Computed values

When the O atom (of those within 4 Å) whose 1s level changes most at an O vacancy (charge +2) in a-In–Ga–Zn–O with cation ratio In:Ga:Zn = 1:3:6 is calculated with HSE06 ΔSCF on r2SCAN geometries (remark: not checked against measurements; a learned potential made the glass; without the cell's charged background, about 0.2 eV higher per unit of positive charge; some sites aren't minima in HSE06; most sites include a lasting rearrangement of the glass), the O 1s core-level shift (CLS) averaged over 37 sites and referenced to the mean O binding energy in the defect-free film is 0.37 eV, the O 1s chemical shift with respect to the average O 1s binding energy in the defect-free film, lowest of 37 sites is -0.92 eV, the O 1s chemical shift with respect to the average O 1s binding energy in the defect-free film, highest of 37 sites is 1.23 eV, the ΔBE(O 1s) vs. the defect-free film's O mean, avg. of the 4 sites bonded to 2 Ga + 1 Zn is 0.39 eV, the ΔBE(O 1s) vs. the defect-free film's O mean, avg. of the 3 sites bonded to 2 Ga + 2 Zn is 1.06 eV and the ΔBE(O 1s) vs. the defect-free film's O mean, avg. of the 3 sites bonded to 1 Ga + 2 Zn is -0.24 eV.
When a •N≡Ga3 dangling bond with the N replaced by Se, near the interface of SiO2 on polar-face GaN (1.1 Å into the GaN from interface 2, the N face, (000-1), of GaN against SiO2) is calculated with HISS (remark: one site in one model; shallow levels aren't counted; its depth differs with its charge), the stable charge state at the VBM of GaN is 2 e and the charge state with the lowest formation energy for E_F at the CBM of GaN is 0.00 e.
When the band of the bend of CH bonded to two C and two Mo (mixed with the bend of CH bonded to two C and Mo; C-C stretch of CH bonded to two C and two Mo; the 6th highest in wavenumber of 7 such; 2 modes per cell) at the reacting site after the step RuCp2 → Ru(C5H5)* + C5H5* on pristine Mo(110) (1.1 nm² cell) is calculated with rev-vdW-DF2 (remark: not checked against measurements; the product may have lower forms), the IR intensity per cell with the field normal to the surface is 0.1 km/mol.
When a heterobilayer of antiparallel GaSe-type AlSe stacked on ZrS2 in the AbC AccA configuration (sites lettered from the bottom, anions in capitals, strained to a common lattice) is calculated with optB86b-vdW (remark: not checked against measurements; sensitive to the choice of valence shells), the interlayer separation measured between the facing planes of atoms is 3.090 Å.
We ran ωB97M-V/SMD//B3LYP-D4 on the second intermediate in the aqueous cleavage of the Ge-O bond of GeH(SiH3)2-OH (a cluster model of SiGe) by HF2⁻ (3 further explicit waters, etchant at 1 mol/L, associative path; at this point: adduct) and found that its Wiberg index of the scissile Ge–O bond to the leaving group is 0.18, its IAO charge on the central Ge atom is 0.53 e, its IAO charge on the leaving O is -0.79 e and its Wiberg bond index of the newly formed Ge–F bond is 0.48.
We ran hybrid DFT (HSE06) on a N-for-O substitution complexed with a N-for-O substitution in hexagonal GeO2 (in its lowest form at each charge) (remark: the pair may not be bound; not checked against measurements) and found that its ΔE_f (q = -2, E_F = E_VBM) at a hydrostatic volume change ΔV/V_0 = -1.5% is 18 meV, its ΔE_f (q = -2, E_F = E_VBM) at a hydrostatic volume change ΔV/V_0 = +1.5% is -21 meV, its change in defect formation energy at -2% biaxial strain in the (001) plane for charge state -2, with the Fermi level at the VBM is 19 meV, its change in defect formation energy at +2% biaxial strain in the (001) plane for charge state -2, with the Fermi level at the VBM is -80 meV, its change in defect formation energy at -1% strain under uniaxial stress along [100] for charge state -2, most favorable orientation, Fermi level at the VBM is 14 meV and its change in defect formation energy at +1% strain under uniaxial stress along [100] for charge state -2, most favorable orientation, Fermi level at the VBM is -13 meV.
We ran RPBE on r2SCAN geometries on vacancy-mediated Ag diffusion in HfC in Fm-3m (on Hf's site, paired with a vacancy of Hf) (remark: not checked against measurements) and found that its binding energy of the solute–vacancy pair (positive values mean binding) is 3.03 eV.
When a Cl atom (in Cl4Mo; bonded to Mo, and to 3 Ti of the surface; one of 3 alike) of the adsorbed product of the step MoCl5 → MoCl4* + Cl* on bare Ti(0001) surface (coverage 0.84 per nm²) is calculated with PBEsol ΔSCF on r2SCAN+rVV10 geometries (remark: its lab check passed, but had no case like this; the product may have lower forms), the Cl 2p3/2 binding energy (referenced to the Fermi level, calibrated to one measured line) is 200.04 eV.
When an H atom (of a hydroxyl; nearest O at 0.977 and 1.74 Å; its O has Zn at 1.98 Å (which has 4 O), In at 2.09 Å (5 O), In at 2.52 Å (6 O)) at interstitial H (charge -1; as a hydroxyl; nearest metals In at 2.4 Å, In at 2.5 Å, In at 2.6 Å, Zn at 2.6 Å and In at 2.9 Å) in amorphous oxide of In and Zn in the atomic ratio 2:1 is calculated with DFT (r2SCAN) (remark: such values missed their lab check, which had only other elements; a learned potential made the glass; the structure isn't a minimum in HSE06; it may ionize in a larger cell; metals trap two of the electrons, and in HSE06 such forms are almost never as stable as charge +1; includes a lasting rearrangement of the glass), the ²H C_Q is 0.248 MHz and the quadrupolar asymmetry parameter η_Q is 0.06.
We ran rev-vdW-DF2 on the band of the bend of OH bonded to Si (mixed with the Si-O stretch of OH bonded to Si; motion of the slab's own bonds; the higher in wavenumber of 2 such; one mode per cell) at the reacting site before the step Ga-O-H* + HfCl4 → Ga-O-HfCl3* + HCl (earlier: GaMe3 binds at O-H and loses Me as CH4, then H2O replaces the grafted group's Me with OH, releasing CH4 (twice)) on alpha-cristobalite SiO2 (101) surface carrying 4.9 × 10¹⁴ single silanols/cm² (1.6 nm² cell) (remark: not checked against measurements) and found that its IR intensity per cell with the field normal to the surface is 290 km/mol.
When the decomposition of surface-bound RuCl2(CO)3 to surface-bound RuCl(CO)3 and Cl on Ru(0001) with 3.9 coadsorbed CH3 per nm² (1.02 nm² cell) is calculated with harmonic transition-state theory on rev-vdW-DF2 (remark: this method missed its lab check on clean surfaces' barriers; may be too fast, as any rise to the separated fragments isn't counted), the log10 γ (reaction probability per gas-phase collision with the surface, no blocking by the layer, 300 °C) is 0.0.
When the CNH2 adsorbate on a Mo/Si-terminated (110) slab of tetragonal MoSi2 is calculated with RPBE//rev-vdW-DF2 (remark: the same calculation in rev-vdW-DF2 missed its lab check), the formation energy relative to CH4(g), NH3(g) and H2(g) is 1.65 eV.
We ran DFT-LDA on a rocksalt MgO/ZnO (110) superlattice (2 and 2 cation planes in turn, stress-free) (remark: not checked against measurements) and found that its total energy referenced to 0.5 NaCl-type MgO plus 0.5 wurtzite-type ZnO is 98.9 meV per formula unit.
When the reaction BH2* → BH* + H* (decomposition of an adsorbed fragment; the group's H moves to a surface C atom that is bonded to its site) at the two atoms of one dimer (C-BH2 and bare C) on diamond(001)-2×1 with H on all other surface sites (1.01 nm² cell) is calculated with HSE06-D3(BJ)//r2SCAN+rVV10 (remark: r2SCAN+rVV10 missed its lab check on barriers; other bonds change too; the surface rearranged as it relaxed), the activation energy for the back reaction is 0.82 eV.
We ran rev-vdW-DF2 on the reaction HCOOH* → HCO* + OH* on Rh(111) precovered with 1.3 acac per nm² (1.57 nm² cell, acac: acetylacetonate) (remark: not checked against measurements) and found that its reaction energy E_rxn, non-interacting separate adsorbates is -0.12 eV.
When a Zr atom (in C11H24N3Zr; bonded to 3 N and 5 C, and to O of the surface) of reacted ZrCp(NMe2)3 (turned into C11H24N3Zr (with H from the slab, on O)) on amorphous Al2O3 with 7.2 OH groups/nm² (coverage 0.45 per nm²) is calculated with r2SCAN+rVV10 (remark: one small patch, and a learned potential made the glass; the surface is metastable, as it has a lower form; other products may be lower), the length of the shortest zirconium–nitrogen bond is 2.05 Å, the d_max(Zr–N) is 2.46 Å, the length of the shortest zirconium–carbon bond is 2.53 Å, the d_max(Zr–C) is 2.55 Å, the Zr(adsorbate)-O(surface) bond distance is 2.19 Å and the height above the topmost non-hydrogen atom of the adsorbate-free surface is 1.4 Å.
When an In atom (bonded to 5 O; to 6 O without the defect; 2.60 Å from the defect) at an O vacancy with one H 2.6 Å away (charge -1; as H on metal; the missing O was bonded to 3 In and 1 Zn; the metals nearest to the vacant site are In at 1.8 Å, Zn at 2.3 Å, In at 2.3 Å, In at 2.6 Å and Zn at 2.8 Å) in a-In–Ga–Zn–O with cation ratio In:Ga:Zn = 2:1:3 is calculated with DFT (r2SCAN) (remark: such values missed their lab check, which had only other elements; a learned potential made the glass; it may ionize in a larger cell; metals trap two of the electrons, and in HSE06 such forms are almost never as stable as charge +1), the ¹¹⁵In quadrupole coupling C_Q (eQV_zz/h) is 235 MHz and the quadrupolar asymmetry parameter η_Q is 0.66.
We ran DFT (r2SCAN) on C on As's site with added H near the interface of Al2O3 on As-terminated In0.5Ga0.5As(001) (3.8 Å into the In0.5Ga0.5As from interface 1, the upper As-terminated (001) face of In0.5Ga0.5As against Al2O3) (remark: one site in one model; this method missed its lab check) and found that its C-H bond length, charge state 0 is 1.103 Å, its harmonic C–H stretching wavenumber in charge state 0 is 2927 cm-1, its anharmonic C–H stretch-mode frequency at charge state 0 is 2780 cm-1, its harmonic C–D stretching frequency, charge state 0 is 2149 cm-1 and its anharmonic C-D stretch wavenumber at charge state 0 is 2070 cm-1.
When Sn on Hf's site next to interstitial N in monoclinic HfO2 in P21/c (charge 0, spin 1/2, about C1 symmetry, nucleus: O with 1 Sn at 2.02 Å and 2 Hf at 2.02 to 2.13 Å, 2.76 Å from the atom with the most spin) is calculated with hybrid DFT (HSE06), the local p-channel spin population (PAW-sphere projection) is 0.015 electrons.
We ran HSE06 on r2SCAN geometries on an O atom (bonded to 4 Zn; 3.31 Å from the defect) at interstitial H (charge -1; as H on metal; nearest metals Zn at 1.6 Å, Zn at 1.7 Å, Zn at 2.7 Å, In at 2.9 Å and Zn at 3.2 Å) in amorphous In-Zn oxide (In:Zn = 1:3) (remark: such values missed their lab check; a learned potential made the glass; usually not the lowest form at this charge; includes a lasting rearrangement of the glass) and found that its ¹⁷O NMR quadrupolar coupling parameter C_Q is -1.55 MHz.
When an O atom (bonded to 1 In and 2 Ga; 3.01 Å from the defect) at an O vacancy holding one H (charge -1; as H on metal; the missing O was bonded to 2 In and 1 Zn; nearest metals In at 1.5 Å, In at 1.8 Å, Zn at 2.1 Å, Ga at 3.3 Å and Zn at 3.5 Å) in amorphous InGaZnO4 of low density (5.24 g/cm³) is calculated with DFT (r2SCAN) (remark: not checked against measurements; a learned potential made the glass; it may ionize in a larger cell; metals trap two of the electrons, and in HSE06 such forms are almost never as stable as charge +1; without the cell's charged background, about 0.2 eV higher per unit of positive charge; with the core hole its sign may differ), the initial-state contribution to the O 1s binding energy shift from the average over O atoms in the defect-free film is -0.07 eV and the ΔE_B(O 1s, initial state) with respect to the same site in the defect-free cell is -0.04 eV.
When an O atom (bonded to 3 In and 1 Zn; 3.60 Å from the defect) at an O vacancy (charge 0; the missing O was bonded to 1 In and 2 Zn; nearest metals Zn at 1.6 Å, Zn at 1.6 Å, In at 1.8 Å, In at 3.1 Å and In at 3.6 Å) in amorphous oxide of In and Zn in the atomic ratio 5:1 is calculated with DFT (r2SCAN) (remark: not checked against measurements; a learned potential made the glass; with the core hole its sign may differ), the initial-state contribution to the O 1s binding energy shift from the average over O atoms in the defect-free film is 0.37 eV and the ΔE_B(O 1s, initial state) with respect to the same site in the defect-free cell is 0.01 eV.
We ran HSE06+D3(BJ) on V_O near the a-HfO2/1L-MoS2 interface (4.3 Å into the amorphous HfO2 from interface 2, at a site bonded to 4 Hf) (remark: one site in one model; this method missed its lab check) and found that its Fermi contact coupling of 177Hf at the atom carrying the most spin, charge state +1 is 117.9 MHz.
When the surface reaction cyclo[C(CH3)(SiH2)CHCHCHCH]* → (MeCp)* + SiH2* over Si-terminated HfSi(210), axis setting b < c < a is calculated with rev-vdW-DF2 (remark: not checked against measurements), the reaction energy E_rxn, non-interacting separate adsorbates is -0.83 eV.
When an O atom (bonded to 1 Ga and 2 Zn; 3.71 Å from the defect) at an O vacancy with one H 4.3 Å away (charge -1; as H on metal; the missing O was bonded to 2 In and 2 Zn; the metals nearest to the vacant site are In at 1.7 Å, Zn at 1.9 Å, Zn at 2.0 Å, Zn at 2.6 Å and Zn at 3.3 Å) in a-In–Ga–Zn–O with cation ratio In:Ga:Zn = 1:1:2 is calculated with DFT (r2SCAN) (remark: not checked against measurements; a learned potential made the glass; it may ionize in a larger cell; metals trap two of the electrons, and in HSE06 such forms are almost never as stable as charge +1; includes a lasting rearrangement of the glass; without the cell's charged background, about 0.2 eV higher per unit of positive charge; with the core hole its sign may differ), the initial-state contribution to the O 1s binding energy shift from the average over O atoms in the defect-free film is -0.61 eV and the ΔE_B(O 1s, initial state) with respect to the same site in the defect-free cell is 0.05 eV.
When a Zn atom (bonded to 4 O; 3.51 Å from the defect) at an O vacancy (charge +2; the missing O was bonded to 4 Zn; nearest metals Zn at 1.9 Å, Zn at 2.0 Å, Zn at 2.1 Å, Zn at 2.9 Å and Zn at 3.3 Å) in amorphous In-Zn oxide (In:Zn = 1:5) is calculated with HSE06 on r2SCAN geometries (remark: such values missed their lab check; a learned potential made the glass), the C_Q (e²qQ/h) of ⁶⁷Zn is 14.3 MHz.
When an O atom (bonded to 2 Ga and 1 Zn; 3.01 Å from the defect) at an O vacancy (charge +2; the missing O was bonded to 1 In, 1 Ga and 2 Zn; nearest metals In at 2.2 Å, Zn at 2.3 Å, Ga at 2.5 Å, Zn at 2.6 Å and In at 3.6 Å) in a-In–Ga–Zn–O with cation ratio In:Ga:Zn = 3:2:1 is calculated with DFT (r2SCAN) (remark: such values missed their lab check; a learned potential made the glass; includes a lasting rearrangement of the glass), the ¹⁷O NMR quadrupolar coupling parameter C_Q is 6.11 MHz and the quadrupolar asymmetry parameter η_Q is 0.18.
We ran harmonic transition-state theory on r2SCAN+rVV10//rev-vdW-DF2 on the reaction CH3C* → CH2C* + H* on Ni/Si-terminated NiSi(010) (axes b < a < c) (remark: the same calculation in rev-vdW-DF2 missed its lab check on barriers) and found that its log10 of the forward rate coefficient in s⁻¹ at 200 °C is 7.9, its log10 of the forward rate coefficient in s⁻¹ at 300 °C is 8.7, its log10 of the forward rate coefficient in s⁻¹ at 400 °C is 9.3 and its log10 of the reverse rate coefficient in s⁻¹ per surface site at 300 °C, for unit coverages of the reacting species is 5.5.
When an O atom (bonded to 1 In and 2 Ga; 3.51 Å from the defect) at an O vacancy with one H 2.6 Å away (charge -1; as H on metal; the missing O was bonded to 2 In and 1 Ga; the metals nearest to the vacant site are Ga at 1.6 Å, In at 1.9 Å, In at 2.0 Å, Ga at 3.6 Å and In at 3.7 Å) in amorphous In-Ga oxide (In:Ga = 1:1) is calculated with HSE06 on r2SCAN geometries (remark: such values missed their lab check; a learned potential made the glass; metals trap two of the electrons, and in HSE06 such forms are almost never as stable as charge +1), the ¹⁷O NMR quadrupolar coupling parameter C_Q is 5.61 MHz.
When B trapped at a vacancy of Ta in AlTa2C in P63/mmc (B next to 2 Al and 4 Ta, one Al atom moved from its own site to a site of Ta, including the vacancy's formation, B taken from B2H6 with release of H2, removed Ta referred to the pure element) is calculated with r2SCAN+rVV10 on rescaled r2SCAN geometries (remark: not checked against measurements; a site further from the vacancy may bind it more), the solution energy E_sol excluding zero-point energy is 4.26 eV and the impurity solution energy after r2SCAN zero-point correction is 3.87 eV.
When an added Cl atom (bonded to 1 Si at 2.04 Å; 2.9 Å into the amorphous Si4O5N2 from the interface) at a Si dangling bond (backed by two N and one O) with added Cl (charge 0; 2.3 Å into the amorphous Si4O5N2 from the interface) in a stack of (001)Si/Si4O5N2 structure is calculated with HSE06 ΔSCF (remark: atoms' shifts narrowly missed their lab check; one small model of the interface), the Si-VBM-referenced Cl 2p3/2 binding energy E_b with single-line calibration to experiment is 199.06 eV.
When gaseous Ti(C5Me5)(OMe)2 (name: dimethoxo(pentamethylcyclopentadienyl)titanium) is calculated with G0W0@ωB97X-D3(BJ)//ωB97X-D3(BJ) (remark: not checked against measurements), the binding energy of occupied level 13, counted from the highest, with levels of like energy grouped is 14.6 eV, the binding energy of occupied level 14, counted from the highest, with levels of like energy grouped is 14.6 eV, the binding energy of occupied level 15, counted from the highest, with levels of like energy grouped is 14.7 eV, the binding energy of occupied level 16, counted from the highest, with levels of like energy grouped is 14.9 eV, the binding energy of occupied level 17, counted from the highest, with levels of like energy grouped is 15.4 eV and the binding energy of occupied level 18, counted from the highest, with levels of like energy grouped is 16.9 eV.